Calculated properties

compound; symmetry; system; method; result
LiMn₂Pd₃; #12; -; r2SCAN meta-GGA; calculated band gap 0.00 eV
BaZnO; #129; NSP calculation; r2SCAN meta-GGA; volume 19.3 Å³ per atom